Computed values

SrZrCo4Ge4 (C2/m) by DFT-PBE -> DOS near EF (about ±0.2 eV) 0.654 states/eV per atom
VPtS4 (P2/m) by LDA (VWN) -> DOS near EF (about ±0.2 eV) 0.437 states/eV per atom, spin polarization near the Fermi level 71.72 %, largest single-site spin moment (m_max) 0.997 μ_B
NbReS2Se2 (R3m) by optB88-vdW -> DOS near EF (about ±0.2 eV) 0.734 states/eV per atom
La2FeCoSi2 (P-4m2), (001) biaxial strain, ε = -0.75% by DFT (LDA) (remark: doubtful: the average over energy may be far from the value at the Fermi level itself, and can even change the other way) -> DOS near EF (about ±0.2 eV) 0.474 states/eV per atom
Mn3AgZn4 (Cmmm) by DFT (LDA) -> DOS near EF (about ±0.2 eV) 0.734 states/eV per atom, spin polarization near the Fermi level -44.21 %, largest single-site spin moment (m_max) 2.735 μ_B
CaGa2 (P63/mmc), (0001) biaxial strain, ε = +2% by revTPSS -> DOS near EF (about ±0.2 eV) 0.139 states/eV per atom
Li3Cd (Fm-3m) by DFT-PBE -> DOS near EF (about ±0.2 eV) 0.458 states/eV per atom, average electron speed at the Fermi level 7.757 10⁵ m/s
GaBNSb (Pmm2), on the lattice of AlBNSb by DFT-PBEsol -> DOS near EF (about ±0.2 eV) 0.351 states/eV per atom, average electron speed at the Fermi level 6.491 10⁵ m/s
LaPt3B (P6/mmm), (0001) biaxial strain, ε = +1.6% by DFT-PBE -> DOS near EF (about ±0.2 eV) 0.452 states/eV per atom, ΔE vs. the undeformed cell 7.621 meV/atom, average in-plane stress (tensile positive) 3.897 GPa
HfZr2CN2 (P3m1), -3% biaxial strain parallel to (11-20), zero out-of-plane strain by DFT-PBE -> DOS near EF (about ±0.2 eV) 0.276 states/eV per atom, ΔE vs. the undeformed cell 44.93 meV/atom, average in-plane stress (tensile positive) -20.73 GPa
Cu2CdSnO4 (P-3m1), +1.5% biaxial strain parallel to (0001), zero out-of-plane strain by PW91 -> DOS near EF (about ±0.2 eV) 0.596 states/eV per atom, largest single-site spin moment (m_max) 0.000 μ_B
TiRu2Al (P4/mmm) by DFT-PBE -> DOS near EF (about ±0.2 eV) 0.642 states/eV per atom, average electron speed at the Fermi level 3.767 10⁵ m/s
HfVMo2 (P2/m) by WC -> DOS near EF (about ±0.2 eV) 1.114 states/eV per atom, average electron speed at the Fermi level 3.918 10⁵ m/s
Sc4COCl4, atomically thin sheet, +1.5% in-plane biaxial strain by DFT-PBE -> DOS near EF (about ±0.2 eV) 0.319 states/eV per atom
CuPt (P4/mmm) by DFT-PBEsol -> DOS near EF (about ±0.2 eV) 0.944 states/eV per atom, average electron speed at the Fermi level 3.977 10⁵ m/s
Cu (Fm-3m) by RPBE -> DOS near EF (about ±0.2 eV) 0.300 states/eV per atom, average electron speed at the Fermi level 11.18 10⁵ m/s
TaNbN2 (Imm2) by DFT-PBE -> DOS near EF (about ±0.2 eV) 0.067 states/eV per atom
VSnS2Se2 (P3m1), (0001) biaxial strain, ε = -0.8% by r2SCAN+D3(BJ) -> DOS near EF (about ±0.2 eV) 0.312 states/eV per atom, spin polarization near the Fermi level 75.55 %, largest single-site spin moment (m_max) 1.372 μ_B, ΔE vs. the undeformed cell 1.356 meV/atom, average in-plane stress (tensile positive) -1.175 GPa
EuGe2-type BaSi2 by DFT-PBE -> DOS near EF (about ±0.2 eV) 0.386 states/eV per atom, average electron speed at the Fermi level 5.737 10⁵ m/s
Ru2Mo (P-3m1) by DFT-PBE -> DOS near EF (about ±0.2 eV) 0.983 states/eV per atom, average electron speed at the Fermi level 3.896 10⁵ m/s
NiSbSe4 (P2/m), +2.25% biaxial strain in the (001) plane by revPBE -> DOS near EF (about ±0.2 eV) 0.562 states/eV per atom, ΔE vs. the undeformed cell 5.066 meV/atom, average in-plane stress (tensile positive) 1.395 GPa
CsBa (C2/m), +1% strain applied along the [010] axis by DFT (r2SCAN) -> DOS near EF (about ±0.2 eV) 1.390 states/eV per atom
CrNbN2 (R-3m) by revPBE -> DOS near EF (about ±0.2 eV) 0.502 states/eV per atom, average electron speed at the Fermi level 4.694 10⁵ m/s, spin polarization near the Fermi level 16.99 %, largest single-site spin moment (m_max) 1.944 μ_B
HfZr (Pm-3m) by DFT-PBE -> DOS near EF (about ±0.2 eV) 1.841 states/eV per atom, average electron speed at the Fermi level 3.721 10⁵ m/s, relative energy E_rel vs. the CuPt-type polymorph 73.79 meV/atom
TlLiOS (P4/nmm), on the lattice of LaLiOS by DFT (r2SCAN) (remark: doubtful) -> DOS near EF (about ±0.2 eV) 0.060 states/eV per atom
MoReSe4, atomically thin sheet, uniaxially strained in-plane by +0.8%, normal to a shortest lattice vector by DFT-PBEsol -> DOS near EF (about ±0.2 eV) 0.472 states/eV per atom
TiIrSi2 (Pmn21) by revPBE -> DOS near EF (about ±0.2 eV) 0.532 states/eV per atom
MgO2 (Fm-3m) by DFT-PBE -> DOS near EF (about ±0.2 eV) 1.128 states/eV per atom, average electron speed at the Fermi level 3.785 10⁵ m/s, relative total energy (R-3m phase taken as zero) 583.6 meV/atom
MgFeSn2H6 (Amm2) by DFT-PBE -> DOS near EF (about ±0.2 eV) 0.251 states/eV per atom, spin polarization near the Fermi level -32.53 %, largest single-site spin moment (m_max) 1.619 μ_B
In3GaP4 (Pmmm) by DFT-PBEsol -> DOS near EF (about ±0.2 eV) 0.361 states/eV per atom
TiS (F-43m) by DFT-PBE -> DOS near EF (about ±0.2 eV) 1.359 states/eV per atom, average electron speed at the Fermi level 2.548 10⁵ m/s, spin polarization near the Fermi level 48.32 %, largest single-site spin moment (m_max) 0.619 μ_B, relative total energy (R-3m phase taken as zero) 388.0 meV/atom
Ti2WGe6 (C222), (001) biaxial strain, ε = +1.5% by DFT-PBEsol -> DOS near EF (about ±0.2 eV) 0.321 states/eV per atom, ΔE vs. the undeformed cell 6.591 meV/atom, average in-plane stress (tensile positive) 4.595 GPa